At the HSE06 at r²SCAN's lattice level, S on the C site paired with a C interstitial in 4H-silicon carbide in P6_3mc, hexagonal (4H polytype, charge +1, C1 symmetry, local vibrational mode: the highest of 2 found about its light atoms, mainly a stretch of C-C) shows an ω_harm of 1419 1/cm.

At the r²SCAN+rVV10 level, a loss peak (mostly the O-H stretch of weakly hydrogen-bonded OH bonded to two Hf; the lower in wavenumber of 2 such) in the infrared difference spectrum (after less before, reacting groups only, field normal to the surface, 20 cm-1 line width) of the step O-HfCl3* + H2O → O-HfCl2(OH)* + HCl (earlier: HfCl4 binds at O-H and loses Cl as HCl) on OH-terminated amorphous HfO2 (6.7 OH nm⁻²) (1.2 nm² surface cell) (remark: such values missed their lab check in r2SCAN+rVV10; one small patch, and a learned potential made the glass; the product may have lower forms) shows a harmonic vibrational wavenumber ν̃ of 3674 1/cm.

At the PBEsol at r²SCAN's lattice level, As on the N site paired with Be on the Ga site in gallium nitride (charge 0, Cs symmetry, local vibrational mode: the highest of 2, in a phonon gap) (remark: its lab check passed, but had no case like this) shows an ω_harm of 408 1/cm.

According to r²SCAN+rVV10, the band of the bend of OH bonded to Si (mixed with the Si-O stretch of OH bonded to Si; motion of the slab's own bonds; the higher in wavenumber of 2 such; 2 modes per cell) at the reacting site before the step Al-O-H* + HfCl4 → Al-O-HfCl3* + HCl (earlier: AlMe3 monomer binds at O-H and loses Me as CH4, then H2O replaces the grafted group's Me with OH, releasing CH4 (twice)) on hydroxylated α-cristobalite SiO2(101) (single silanols, 4.9 OH/nm²) (1.6 nm² surface cell) (remark: such values missed their lab check in r2SCAN+rVV10) has an ω_harm (intensity-weighted mean) of 967 1/cm and a harmonic vibrational frequency upon H-to-D isotopic substitution of 867 1/cm.

According to PBEsol, the band of the rock of CH2 bonded to C and N (mixed with the rock of CH3 bonded to C; the higher in wavenumber of 2 such; one mode per cell) at the reacting site before the step O-SiH2(NEt2)* + H2O → O-SiH2(OH)* + HNEt2 (earlier: SiH2(NEt2)2 binds at O-H and loses NEt2 as HNEt2) on OH-terminated amorphous InGaZnO4 (6.9 OH nm⁻²) (1.2 nm² surface cell) (remark: such values missed their lab check in r2SCAN+rVV10; one small patch, and a learned potential made the glass) has a harmonic vibrational wavenumber ν̃ of 1181 1/cm.

At the r²SCAN+rVV10 level, a gain peak (mostly the antisymmetric C-H stretch of CH3 bonded to Si) in the infrared difference spectrum (after less before, reacting groups only, field normal to the surface, 20 cm-1 line width) of the step SiMe3(NMe2) → SiMe3* + NMe2* on clean Au(111) surface (1.2 nm² surface cell) (remark: such values missed their lab check in r2SCAN+rVV10; the real surface's full reconstruction is left out; the product may have lower forms) shows a harmonic vibrational wavenumber ν̃ of 3076 1/cm.

According to rev-vdW-DF2, the band of the rock of CH3 bonded to three Ru (the higher in wavenumber of 2 such; one mode per cell) at the reacting site before the step Me* + H* → CH4 (earlier: CH4 dissociates at a bond to H) on bare Ru(0001) (1.0 nm² cell) (remark: such values missed their lab check in r2SCAN+rVV10) has a harmonic vibrational wavenumber ν̃ of 517 1/cm.

At the r²SCAN+rVV10 level, a gain peak (mostly the Ge-H stretch of GeH bonded to three Ge; the higher in wavenumber of 2 such) in the infrared difference spectrum (after less before, reacting groups only, field normal to the surface, 20 cm-1 line width) of the step Ge-H* + SiMe3(NMe2) → Ge-SiMe3* + HNMe2 on Ge(111) with a full monolayer of H in on-top sites (1.2 nm² surface cell) (remark: the product may have lower forms) shows a harmonic vibrational wavenumber ν̃ of 2072 1/cm.

At the r2SCAN level, Cu on the Ga site paired with Si on the Ga site in gallium arsenide (charge -1, Cs symmetry, local vibrational mode: the highest of 3) shows an ω_harm of 382 1/cm, a vibrational wavenumber in the harmonic approximation using a cell with 64 sites and a single k point of 379 1/cm and a harmonic wavenumber for ²⁸Si → ³⁰Si isotopic substitution at the Si atom of the defect of 372 1/cm.

At the r²SCAN+rVV10 level, the band of the antisymmetric C-H stretch of CH3 bonded to Ir (2 modes per cell) at the reacting site after the step Pt(MeCp)Me3 → Pt(MeCp)Me2* + Me* on clean Ir(111) surface (1.0 nm² surface cell) (remark: such values missed their lab check in r2SCAN+rVV10; other bonds also changed, which the equation doesn't show; the product may have lower forms) shows an ω_harm (intensity-weighted mean) of 3083 1/cm, an anharmonic wavenumber estimated from a Morse potential of 2949 1/cm and a harmonic vibrational frequency upon H-to-D isotopic substitution of 2284 1/cm.

According to r²SCAN+rVV10, the band of the symmetric N-C stretch of CH3 bonded to N (one mode per cell) at the reacting site after the step SiMe3(NMe2) → SiMe3* + NMe2* on clean Cu(100) surface (1.0 nm² surface cell) (remark: such values missed their lab check in r2SCAN+rVV10; the product may have lower forms) has a harmonic vibrational wavenumber ν̃ of 922 1/cm and a harmonic vibrational frequency upon H-to-D isotopic substitution of 803 1/cm.

According to HSE06 at r²SCAN's lattice, Be on the In site paired with Se on the P site in indium phosphide (charge 0, C3v symmetry, local vibrational mode: the highest of 4, 2-fold degenerate) has a vibrational wavenumber in the harmonic approximation using a cell with 64 sites and a single k point of 493 1/cm.

According to r²SCAN+rVV10, the band of the O-H stretch of weakly hydrogen-bonded OH bonded to two Al (the lower in wavenumber of 2 such; one mode per cell) at the reacting site before the step O-SiMe3* + Al2Me6 → O-Al2Me5* + SiMe4 (earlier: SiMe3(NMe2) binds at O-H and loses NMe2 as HNMe2) on hydroxylated α-Al2O3(0001) surface with 15.3 bridging OH groups per nm² (1.4 nm² surface cell) (remark: such values missed their lab check in r2SCAN+rVV10) has a harmonic vibrational wavenumber ν̃ of 3853 1/cm and a harmonic vibrational frequency upon H-to-D isotopic substitution of 2803 1/cm.

At the r²SCAN+rVV10 level, the band of the skeletal bend at N bonded to two C and two Mo (the higher in wavenumber of 2 such; one mode per cell) at the reacting site after the step NMe2* → MeN=CH2* + H* (earlier: NMe2 is adsorbed alone) on clean Mo(110) surface (1.1 nm² surface cell) (remark: such values missed their lab check in r2SCAN+rVV10; the product may have lower forms) shows a harmonic vibrational wavenumber ν̃ of 537 1/cm and a harmonic vibrational frequency upon H-to-D isotopic substitution of 480 1/cm.

At the r²SCAN+rVV10 level, the band of the wag of NH2 bonded to Hf and Si (the 2nd highest in wavenumber of 3 such; one mode per cell) at the reacting site before the step N-H* + N-HfCl3* → (N)2HfCl2* + HCl (earlier: HfCl4 binds at N-H and loses Cl as HCl) on (0001)-oriented β-Si3N4 with 6.0 NH2 and 6.0 NH surface species per nm² (1.5 nm² surface cell) (remark: such values missed their lab check in r2SCAN+rVV10) shows a harmonic vibrational wavenumber ν̃ of 905 1/cm.

According to r2SCAN, a Si-on-Hf antisite defect paired with a Hf-site vacancy in hafnium silicate in I4_1/amd, tetragonal (charge -4, C2 symmetry, local vibrational mode: the 3rd highest of 3 found about its light atoms, in a phonon gap) (remark: its lab check passed, but had no case like this) has an ω_harm of 742 1/cm and a harmonic wavenumber for ²⁸Si → ³⁰Si isotopic substitution at the Si atom of the defect of 735 1/cm.

According to rev-vdW-DF2, the band of the bend of CH bonded to two C and Ru (the 6th highest in wavenumber of 6 such; 3 modes per cell) at the reacting site after the step RuCp2 → Ru(C5H5)* + C5H5* on bare Al(111) (1.1 nm² cell) (remark: such values missed their lab check in r2SCAN+rVV10; the product may have lower forms) has an ω_harm (intensity-weighted mean) of 769 1/cm.

At the r2SCAN level, Si on the In site paired with Ti on the In site in bixbyite indium(III) oxide in Ia-3, cubic (charge +2, C1 symmetry, local vibrational mode: the 4th highest of 5 found about its light atoms, mostly of atoms other than the defect's Si) (remark: its lab check passed, but had no case like this) shows an ω_harm of 709 1/cm and a harmonic wavenumber for ²⁸Si → ³⁰Si isotopic substitution at the Si atom of the defect of 707 1/cm.

At the RPBE at r²SCAN's lattice level, N on the P site paired with Si on the Ga site in gallium phosphide (charge -1, Cs symmetry, local vibrational mode: the 2nd highest of 8) shows a vibrational wavenumber in the harmonic approximation using a cell with 64 sites and a single k point of 560 1/cm.

According to r2SCAN, C on As's site next to C on As's site in cubic BAs in F-43m (charge 0, Cs symmetry, local vibrational mode: the 6th highest of 12 found about its light atoms, in a phonon gap) (remark: its lab check passed, but had no case like this; the structure may be metastable in r2SCAN; a nearby empty level may soften the modes too much; further local modes may be missing) has an ω_harm of 475 1/cm, a harmonic vibrational frequency with carbon-13 substituted for both of the defect's carbon-12 atoms of 472 1/cm and a harmonic wavenumber ω for ¹⁰B labeling of a single ¹¹B site located 1.59 Å from the defect C atom of 485 1/cm.

At the r2SCAN level, Al on Ge's site next to P on Ge's site in α-quartz GeO2 in P3121 (charge 0, C1 symmetry, local vibrational mode: the 9th highest of 12, in a phonon gap) (remark: its lab check passed, but had no case like this) shows an ω_harm of 409 1/cm.

At the r²SCAN+rVV10 level, the band of the Zr-O stretch of O bonded to Hf and Zr (mixed with the antisymmetric Zr-O stretch of O bonded to Hf and three Zr; the lower in wavenumber of 2 such; one mode per cell) at the reacting site after the step O-H* + O-HfCl3* → (O)2HfCl2* + HCl (earlier: HfCl4 binds at O-H and loses Cl as HCl) on hydroxylated monoclinic ZrO2(-111) (bridging OH density 4.5 nm⁻²) (1.3 nm² surface cell) (remark: such values missed their lab check in r2SCAN+rVV10; the product may have lower forms; less sure, as it couples to atoms that were held) shows a harmonic vibrational wavenumber ν̃ of 655 1/cm and a harmonic vibrational frequency upon H-to-D isotopic substitution of 659 1/cm.

At the r²SCAN+rVV10 level, the band of the S-H stretch of hydrogen-bonded SH2 bonded to Zn (one mode per cell) at the reacting site after the step S-H* + HfCl4 → S-HfCl3* + HCl on zincblende ZnS(110) surface with one H2S adsorbed per surface Zn atom and 1/3 of the molecules dissociated to SH + H (1.2 nm² surface cell) (remark: the product may have lower forms) shows a harmonic vibrational wavenumber ν̃ of 2205 1/cm and a harmonic vibrational frequency upon H-to-D isotopic substitution of 1586 1/cm.

At the r2SCAN level, substitutional Pt paired with substitutional S in silicon (charge -2, C1 symmetry, local vibrational mode: the 2nd highest of 2, mostly of atoms other than the defect's S) (remark: less sure, as it changed much in a smaller cell) shows an ω_harm of 527 1/cm and a harmonic frequency with ³⁴S substituted for the defect's ³²S of 526 1/cm.

At the HSE06 at r²SCAN's lattice level, P on the Ge site paired with O at an interstitial site in zinc-blende SiGe (an ordered alloy, charge +1, Cs symmetry, local vibrational mode: the 3rd highest of 7, mainly a stretch of Si-P) shows a vibrational wavenumber in the harmonic approximation using a cell with 64 sites and a single k point of 464 1/cm.